Within HISS, the (1 0 0) surface of BiIn2Au2 (space group Cmc2_1) (6.4 Å film) is found to have a calculated bandgap energy of 0.0 eV.

Within r2SCAN+D3(BJ), Ga2Se5 (space group C2/m) is found to have a cell volume per atom of 25 Å³ per atom.

Within DFT-LDA, ordered K0.5Na0.5CuTe (space group P-3m1) (remark: doubtful: it includes the strain energy of another functional's geometry) is found to have a formation energy per atom of -0.5 eV per atom.

Hf(Zr) in Fe3Zr2Si (space group P6_3/mmc) (8.33% Hf) was studied in HSE06 hybrid DFT, where its DOS within ~0.4 eV of EF equals 0.481 states/eV per atom, its degree of spin polarisation around EF equals -22.57 %, its total spin moment per cell equals 33.28 μ_B and its maximum local spin moment equals 2.942 μ_B.

Within MACE-MPA-0 (machine-learned potential), neutral H(i) in GaMnLa3S7 (space group P6_3) (24-atom cell, from the pure elements) (remark: not the ground state) is found to have an E_form of 0.7 eV.

Within HSE06 hybrid DFT, a (100) film of FeMnBaP2 (about 8 Å thick) is found to have a DOS within ~0.2 eV of EF of 0.400 states/eV per atom, a degree of spin polarisation around EF of 30.74 % and a maximum local spin moment of 3.597 μ_B.

Neutral W(Nb) (site 3 of 6) in RhWNb14 (space group Cmmm) (32-atom cell) was studied in r2SCAN meta-GGA, where its DOS within ~0.4 eV of EF equals 0.998 states/eV per atom.

Within GGA-PBEsol, Bi substituting for Sn in ScFe2SnO6 (space group R3) (1 in 4) is found to have a DOS within ~0.4 eV of EF of 0.607 states/eV per atom, a degree of spin polarisation around EF of 0.44 %, a total spin moment per cell of 0.263 μ_B and a maximum local spin moment of 3.519 μ_B.

Within WC, Ga(Si) in ZnCu2SiS4 (space group Pmn2_1) (1 in 4) (remark: doubtful: it includes the strain energy of another functional's geometry) is found to have a substitutional energy of 0.3 eV.

ordered LaAl2Sn0.5Si1.5 (space group Amm2) was studied in HSE06 hybrid DFT, where its DOS within ~0.4 eV of EF equals 0.438 states/eV per atom, its highest phonon frequency at q = 0 for the cell used in the calculation equals 356.0 1/cm and its E_mix (ref. LaAl2Si2 and LaAl2Sn2, both I4/mmm) equals 21.25 meV atom⁻¹.

Within GGA-PBEsol, the (1 0 0) surface of In5Ir (space group I4/mcm) (3.5 Å film) is found to have a DOS within ~0.2 eV of EF of 0.430 states/eV per atom.

The (0001) surface of IrFe3 (space group R-3m) (5.1 Å film) was studied in HSE06 hybrid DFT, where its DOS within ~0.2 eV of EF equals 0.414 states/eV per atom, its degree of spin polarisation around EF equals -17.03 % and its maximum local spin moment equals 3.256 μ_B.

Within r2SCAN meta-GGA, the (100) surface of Sc2Zn (space group I4/mmm) (6.5 Å film) is found to have a work function of 3.3 eV.

Within rev-vdW-DF2, MoOCl4 (space group I4) is found to have a cell volume per atom of 23 Å³ per atom.

Within GGA-PBEsol, the (1 1 0) surface of AlCuMg2 (space group P4mm) (8.5 Å film) is found to have a work function of 3.9 eV.

A neutral Co-on-Ge antisite in LaCoIrGe2 (space group I-4m2) (25-atom cell) was studied in GGA-PBEsol, where its DOS within ~0.4 eV of EF equals 0.690 states/eV per atom, its degree of spin polarisation around EF equals -2.90 %, its total spin moment per cell equals 0.297 μ_B and its maximum local spin moment equals 0.271 μ_B.

Within DFT-LDA, Mg(Tl) in Hg3Tl2Se4 (space group C2/c) (1 in 8) (remark: doubtful: it includes the strain energy of another functional's geometry) is found to have a substitutional energy of -0.4 eV.

Within GGA-PBEsol, neutral Nb(i) in NbYO4 (space group P2/c) (24-atom cell) is found to have a total spin moment per cell of 0.989 μ_B and a maximum local spin moment of 0.234 μ_B.

TaTi2NbAl4 (space group I4/mmm) was studied in HSE06 hybrid DFT (remark: doubtful: it includes the strain energy of another functional's geometry), where its E_mix (ref. TiNbAl2 and TaTiAl2, both P4/mmm) equals 0.854 meV atom⁻¹.

The (10-10) surface of In2AgSc3 (space group P-3m1) (4.3 Å film) was studied in DFT-LDA, where its DOS within ~0.2 eV of EF equals 1.299 states/eV per atom.

Within r2SCAN meta-GGA, N(S) (site 2 of 2) in Y3Ca2S6 (space group C2/m) (1 in 18) is found to have a lattice parameter along the a axis of 6.805 Å, a unit-cell edge length b of 11.77 Å, a length of lattice vector c of 6.885 Å, an average distance from the impurity site to the 5 nearest atoms of 2.544 Å and a ΔV/V (per-atom volumes) of -1.138 %.

Within r2SCAN+D3(BJ), a sheet of VSe2 (space group R3m) (1 layer) is found to have a formation energy per atom of -0.7 eV per atom.

Within DFT-LDA, the (10-11) surface of Mo2W3Ta2 (space group R-3m) (11.4 Å film) is found to have a DOS within ~0.2 eV of EF of 0.734 states/eV per atom.

Within DFT-LDA, neutral Vac(Al) (site 3 of 8) in ordered AlP0.125As0.625Sb0.25 (space group Cm) (32-atom cell, from the pure elements) (remark: doubtful: it includes the strain energy of another functional's geometry) is found to have an E_form of 4.2 eV.